DFT results

Calculations on Sb4Se3Te3 [C2/m, No. 12] with DFT (LDA) (remark: doubtful: it includes the strain energy of another functional's geometry) yield a ΔHf of -0.17 eV atom⁻¹.
Calculations on a bromine atom occupying a tellurium lattice site (3-fold site) in sylvanite (AuAgTe4) (1 of 16 replaced) with DFT (PBEsol) yield an energy of substitution of -0.18 eV.
With DFT (PBE), we obtain for Ga3AlP4 [Pmm2] a mean atomic volume of 20.9 Å3/atom.
With DFT (PBEsol), we obtain for PbCdSSe (11-20) [R3m, No. 160] (d_slab = 6.3 Å) a calculated electronic band gap of 1.61 eV.
With MACE-MPA-0 (machine-learned potential), we obtain for a zinc atom occupying a magnesium lattice site (8-fold site) in Li4Mg3Cd [R-3m, No. 166] (1 of 12 replaced) an energy of substitution of -0.15 eV.
Calculations on a bismuth atom occupying a tellurium lattice site (site 3 of 4) in MoTe4Br [P-1, No. 2] (1 of 16 replaced) with PBE+D3(BJ) yield a cell length a of 6.860 Å, a b-axis lattice constant of 7.529 Å, a c lattice constant of 7.757 Å, a mean dopant–neighbour distance over the 3 closest atoms of 2.978 Å and a change in average atomic volume of 0.302 %.
With DFT (PBE), we obtain for the (010) surface of PdNiGeSi [P21/m] (5.2 Å film) a work function φ of 4.33 eV.
Calculations on the (110) surface of Pb2SeTe [Pmc21] (6.3 Å film) with DFT (PBEsol) yield an E_vac − E_CBM of 3.55 eV.
With DFT (PBEsol), we obtain for a neutral hafnium vacancy defect in TiHfCN [P4/mmm, No. 123] (-1% biaxial strain in the (001) plane of the ordered structure, 32-atom supercell) an electronic density of states near the Fermi level (within about 0.4 eV) of 0.212 states/eV per atom.
Calculations on a (010) film of HfSnO4 (about 7 Å thick ({100} on the underlying tetragonal axes), with Se for the outermost O) with optB88-vdW yield an E_vac − E_VBM of 5.90 eV.
Calculations on the neutral nitrogen self-interstitial in Sc3In2N5 [C2/m, No. 12] (calculated in a cell of 30 atoms) with hybrid DFT (HSE06) (remark: doubtful) yield a calculated widest band gap in the vicinity of the Fermi level of 1.208 eV.
With DFT (PBEsol), we obtain for FeCoNi (110) [I4mm, No. 107] (d_slab = 3.5 Å) a specific surface energy of 2.68 J/m2.
Calculations on the (101) surface of Ge [I4/mmm] (10.3 Å film, hydrogen-capped) with DFT (PBE) yield a calculated electronic band gap of 0.55 eV.
Calculations on a phosphorus atom occupying an oxygen lattice site (site 2 of 5) in La5YO9 [R3, No. 146] (1 of 18 replaced) with MACE-MPA-0 (machine-learned potential) yield an energy of substitution of 6.45 eV.
Calculations on a film with its surfaces parallel to the (110) planes of AlAs (aluminum arsenide) (t ≈ 12 Å, outermost As atoms replaced with N) with rSCAN yield an E_vac − E_CBM of 4.56 eV.
With PBE+D4, we obtain for AuGa (001) [Pnma, No. 62] (d_slab = 12.9 Å) a work function φ of 4.23 eV.
With DFT (PBE), we obtain for Si substituting for Hf (site 2 of 2) in Hf3ZrO8 [Pmm2] (1 in 6) a cell length a of 3.518 Å, a b-axis lattice constant of 7.224 Å, a c lattice constant of 5.260 Å, a mean dopant–neighbour distance over the 4 closest atoms of 1.693 Å and a change in average atomic volume of -1.461 %.
With PET-OMAD-S (machine-learned potential), we obtain for Al [I4/mmm] a maximum phonon frequency at Γ (simulation cell) of 310.2 cm⁻¹.
With hybrid DFT (HSE06), we obtain for Sc2Zn2InGaO8 [Cm, No. 8] (remark: doubtful: it includes the strain energy of another functional's geometry) an alloy formation enthalpy from the R3m parent compounds ScZnInO4 and ScZnGaO4 of -4.199 meV atom⁻¹.
With DFT (r2SCAN), we obtain for the neutral gallium self-interstitial in AlGaF6 [R-3, No. 148] (calculated in a cell of 32 atoms) (remark: doubtful) a total magnetic moment per cell of 0.290 Bohr magnetons and a maximum spin magnetic moment on a single atom of 0.029 Bohr magnetons.
Calculations on TlInF6 [R-3, No. 148] with DFT (PBE) yield a volumetric mass density of 5.341 g/cm3, a ⟨dNN⟩ of 2.112 Å, a c lattice constant of 14.93 Å, an average bond length from In to its 6 closest atoms of 2.100 Å and an average bond length from Tl to its 6 closest atoms of 2.197 Å.
Calculations on BaSrZrTiO6 [Pmmm] with DFT (LDA) yield an effective mass of electrons of 0.56 mₑ.
With PET-OMAD-S (machine-learned potential), we obtain for RuAl2N3 (010) [Pmmn, No. 59] (d_slab = 6.2 Å) a specific surface energy of 1.20 J/m2.
Calculations on InGaAl2N4 [Pm, No. 6] with PBE0 yield a calculated electronic band gap of 3.44 eV.